r2SCAN+rVV10 predicts that Cd₃Te₂O₆Cl₂ (C2/m) has a volume of 18 A^3/atom.

r2SCAN shifted to the HSE06 gap gives NaSrLaF6 (P3) a refractive index in the long-wavelength limit of 1.50, an electronic contribution to the dielectric constant of 2.24, a n(589 nm) of 1.51, an optical anisotropy Δn in the long-wavelength limit of 0.007, an optical birefringence at 589 nm of 0.007 and an Abbe number Vd of 100.

r2SCAN+U predicts that CaUP₂O₈ (Pnma) has a local magnetic moment on U of 1.72 μB.

r2SCAN predicts that SnMgN₂ (I4̄2d) has a Mg-site Vzz of 0.30 ×10²¹ V/m², a magnesium electric field gradient (EFG) asymmetry parameter of 0.00, a magnitude of the Mg quadrupole coupling constant of 1.43 MHz, a highest-frequency Mg NQR line of 0.430 MHz, a Sn-site Vzz of -1.44 ×10²¹ V/m² and a tin electric field gradient (EFG) asymmetry parameter of 0.00.